crystal	symmetry	case	functional	remark	result
rhombohedral Zn2AsBr	R3m	-	r2SCAN+D4+SOC	-	E_form -0.50 eV atom⁻¹
monoclinic SnInAg	Cm	biaxially strained by +2% in the (010) plane	revPBE	-	density of states within about 0.2 eV of the Fermi energy 0.456 states/eV per atom
trigonal WNbSSe3	P3m1	biaxially strained by +2% in the (0001) plane	GFN1-xTB (tight binding)	doubtful: it relaxed to a cell whose proportions differ from the given one's by over 8%	volume per atom 18.5 Å3/atom
rhombohedral caesium hexafluorobismuthate	R-3	biaxially strained by -0.5% in the (0001) plane	PBE	without LO-TO splitting	top zone-centre optical mode 512 cm-1